Computed values

Ni2AgAl3 (#156), neutral missing Al atom (site 2 of 3), periodic cell with 24 atoms by mBEEF => density of states N(E) averaged over approximately EF ± 0.4 eV 0.524 states/eV per atom
L12 Fe3Ni by EAM (force field) => θD^el 466.3 K
In2S2Se (R-3m), sheet, 1 layer by HSEsol => electron affinity χ 5.74 eV
Ag2Ga2SSe3 (C2), (100) surface, 16.3 Å film by HSE06 hybrid DFT => ionization potential 6.75 eV
GaAlS3 (#155), Sb substituting for S (site 1 of 2), site fraction 1/24 by HSE06 hybrid DFT => substitution energy E_sub 3.23 eV
Mg4Rh3Cu (#139), (100) surface plane, film 4.4 angstroms in thickness by HSE06 hybrid DFT (remark: doubtful: it includes the strain energy of another functional's geometry) => γ_surf 1.41 J/m2
Fe2Co2Ni (I4mm), (100) surface, 4.9 Å film by r2SCAN meta-GGA => electron work function 4.33 eV
Ni2AuIn2 (P4/mbm), (100) surface, 3.4 Å film by r²SCAN+rVV10 => density of states N(E) averaged over approximately EF ± 0.2 eV 0.778 states/eV per atom
VNbO4 (#35), (010) surface plane, film 10.0 angstroms in thickness by r2SCAN meta-GGA => γ_surf 0.73 J/m2
FeSN (Pmn21) by MS1 => magnetic moment per atom 0.28 μB per atom
BaRhO6I (#149), (11-20) surface plane, film 10.5 angstroms in thickness by DFT-LDA (remark: doubtful: it includes the strain energy of another functional's geometry) => γ_surf 0.85 J/m2
MgHf2Ir3 (#123), (101) surface plane, film 9.0 angstroms in thickness by HSEsol => electron work function 3.64 eV
ordered MgZn1.5Cd0.5Hf (#69) by HSE06 hybrid DFT (remark: doubtful: it includes the strain energy of another functional's geometry) => formation energy -0.10 eV per atom
CsLaCdTe3 (#63), neutral missing Cd atom, 36 atoms per supercell, pure elements as reference by r2SCAN meta-GGA => formation enthalpy 2.46 eV
K2Na2Ag2SbBi (Pm) by DFT-LDA => volume 28.2 Å^3/atom
Ti8Ir2Ga (C2/m), (100) surface, 11.3 Å film by HISS => density of states N(E) averaged over approximately EF ± 0.2 eV 0.476 states/eV per atom
SrAg2GaGe (#107), neutral interstitial Ge, periodic cell with 25 atoms by HSE06 hybrid DFT => density of states N(E) averaged over approximately EF ± 0.4 eV 0.279 states/eV per atom
La3CoAl3Sn2 (P31m) by DFT (PBEsol) (remark: doubtful: the average over energy may be far from the value at the Fermi level itself, and can even change the other way) => density of states N(E) averaged over approximately EF ± 0.4 eV 0.568 states/eV per atom
In2Ga6Se7S (P3m1), As substituting for Se (site 3 of 7), 1 in 21 by PBEsol+D3(BJ) (remark: doubtful) => M_tot per cell 0.119 μ_B, largest on-site spin moment 0.047 μ_B
AcTlSe2 (#166), (10-10) surface plane, film 13.0 angstroms in thickness by BEEF-vdW => ionization potential 4.78 eV
MgCo2BiO6 (#146), neutral missing Bi atom, periodic cell with 40 atoms by MS-PBEl => density of states N(E) averaged over approximately EF ± 0.4 eV 0.237 states/eV per atom, spin polarisation near the Fermi level -39.22 %, M_tot per cell 1.369 μ_B, largest on-site spin moment 0.202 μ_B
VPt2Ni (#22) by r²SCAN+rVV10 => density of states N(E) averaged over approximately EF ± 0.4 eV 0.946 states/eV per atom
CdZn2Te3 (#9), Tl substituting for Cd, site fraction 1/6 by TM (remark: doubtful: it includes the strain energy of another functional's geometry) => substitution energy E_sub 1.25 eV
RaSrHfSnO6 (F-43m), In substituting for Hf, 1 in 4 by HLE16 (remark: doubtful) => M_tot per cell 0.344 μ_B, largest on-site spin moment 0.034 μ_B
ErSnGe (#63) by HSE06 hybrid DFT => calculated energy gap 0.00 eV
TiAu4 (#12), Cd substituting for Au, site fraction 1/24 by r2SCAN meta-GGA (remark: doubtful: the average over energy may be far from the value at the Fermi level itself, and can even change the other way) => density of states N(E) averaged over approximately EF ± 0.4 eV 0.723 states/eV per atom
In2AlP3 (#21), neutral missing P atom (next to 1 Al and 3 In), 24 atoms per supercell, pure elements as reference by HSE06 hybrid DFT (remark: doubtful: it includes the strain energy of another functional's geometry) => formation enthalpy 3.19 eV
Pd4As (P-421c), (101) surface, 7.6 Å film by HSE06 hybrid DFT => calculated energy gap 0.00 eV
Pd3SbO8 (#166), neutral Sb antisite on the Pd site, periodic cell with 24 atoms by DFT (PBEsol) => density of states N(E) averaged over approximately EF ± 0.4 eV 0.469 states/eV per atom
L12 TiCo3 by DFT (PBEsol) (remark: doubtful: the k-mesh, or the interpolation on it, may be too coarse) => density of states N(E) averaged over approximately EF ± 0.4 eV 1.244 states/eV per atom, spin polarisation near the Fermi level -42.84 %, largest on-site spin moment 0.948 μ_B
rock salt USb, (001) surface plane, film 15.2 angstroms in thickness by PET-OMat-S (machine-learned potential) => γ_surf 0.66 J/m2
ordered ZnIn0.5Al1.5O4 (#166), Cd substituting for In, site fraction 1/4 by SOGGA => M_tot per cell 0.999 μ_B, largest on-site spin moment 0.109 μ_B